RPBE//rev-vdW-DF2 predicts that the decomposition of surface-bound OSiO to surface-bound SiO and oxygen adatom on Ru(0001) has an activation barrier from the adsorbed reactant of 0.60 eV.
r²SCAN+rVV10//rev-vdW-DF2 predicts that the reaction Ir(cyclo[C(CHCH3)CHCHCHCH])(chd)* → Ir(chd)* + cyclo[C(CHCH3)CHCHCHCH]* on Ir(111) (chd: 1,3-cyclohexadiene) (remark: the same calculation in rev-vdW-DF2 missed its lab check) has an activation barrier from the adsorbed reactant of 0.59 eV.
rev-vdW-DF2 gives AlH2Cl_ad → AlHCl_ad + H_ad on Al-terminated γ-TiAl (110) (remark: this method missed its lab check; a bond is so stretched that an adsorbate may be little more than its pieces) an activation barrier from the adsorbed reactant of 0.15 eV.
rev-vdW-DF2 predicts that the decomposition of surface-bound NH2NH to surface-bound NH2N and hydrogen adatom on Mo(321) (remark: this method missed its lab check) has an activation barrier from the adsorbed reactant of 0.85 eV.
r²SCAN+rVV10//rev-vdW-DF2 gives the elementary step CH3CH2CH3* → CH3CHCH3* + H* at the Co/Si-terminated (100) surface of CoSi (remark: the same calculation in rev-vdW-DF2 missed its lab check; the slab's lower magnetic state isn't used) an activation barrier from the adsorbed reactant of 0.68 eV and an energy of the transition state relative to the gas-phase reactant of 0.15 eV.
optB88-vdW//rev-vdW-DF2 gives the reaction Ni(iPr-amd)* → Ni(CH3CH(CH2)NC(CH3)NCH(CH3)CH3)* + H* on Al/Ni-terminated NiAl(110) (iPr-amd: N,N'-diisopropylacetamidinate) (remark: the same calculation in rev-vdW-DF2 missed its lab check; the barrier may be too low, as DFT didn't follow the whole path) an activation barrier from the adsorbed reactant of 0.84 eV.
RPBE//rev-vdW-DF2 predicts that the splitting of surface-bound SiHBr2 into surface-bound SiHBr and one bromine adatom on the silicon/titanium-terminated (131) face of C54 TiSi2 (a-axis shortest, c-axis longest) has an activation barrier from the adsorbed reactant of 0.07 eV.
rev-vdW-DF2 predicts that the reaction N2* → 2 N* on Ni/Si-terminated NiSi(111) (remark: this method missed its lab check) has an activation barrier from the adsorbed reactant of 1.08 eV and an energy of the transition state relative to the gas-phase reactant of 0.79 eV.